Simulation summary

| Formula | Space group | Case | Functional | Remark | Work function [eV] |
|---|---|---|---|---|---|
| TiTaMo2 | Cmcm | (1 1 0) facet, 10.3 Å thick | DFT-PBEsol | - | 4.14 |
| Hf2WTiC4 | R3m | (11-20) facet, 7.9 Å thick | r2SCAN+SOC | - | 3.75 |
| CuNiO2 | C2/m | (1 0 0) facet, 4.8 Å thick | DFT (r2SCAN) | doubtful | 4.61 |
| Ta10W | C2/m | (001) surface, 12.3 Å film | BEEF-vdW | - | 4.17 |
| IrCu | P4/nmm | (110) surface, 7.7 Å film | DFT (r2SCAN) | - | 5.20 |
| C14 HfFe2 | P63/mmc | (10-10) facet, 12.6 Å thick | DFT (r2SCAN) | - | 3.94 |
| TaWMo3 | Cm | (0 1 0) facet, 6.7 Å thick | DFT (r2SCAN) | - | 4.74 |
| half-Heusler HfRhAs | - | (1 1 0) facet, 6.4 Å thick | DFT (r2SCAN) | doubtful | 4.01 |
| Sc4Ga2O | - | (100) film, about 8 Å thick (on the ordered crystal's own axes), with Y for the outermost Sc | optB88-vdW | - | 2.59 |
| Fe3Ni | R-3m | (0001) facet, 4.8 Å thick | HISS | - | 3.99 |
| La3GeN | P4/mbm | (1 0 0) facet, 3.5 Å thick | DFT-PBEsol | - | 2.55 |
| Mg2PdBi | P4/mmm | (1 1 0) facet, 7.0 Å thick | hybrid DFT (HSE06) | - | 3.87 |
| CuGa2Te4 | - | thin (101)-oriented layer, around 10 Å in thickness, indices relative to the ordered structure's axes, outermost Te exchanged for S | DFT (r2SCAN) | - | 5.72 |
| MgZr4Cu | P4/mmm | (1 0 1) facet, 12.1 Å thick | hybrid DFT (HSE06) | - | 3.18 |
| Pd3Cu2 | P4/mmm | (101) surface, 10.8 Å film | optB88-vdW | - | 5.01 |
| LiYCu2P2 | P-3m1 | (10-10) facet, 13.6 Å thick | r2SCAN+rVV10 | - | 4.61 |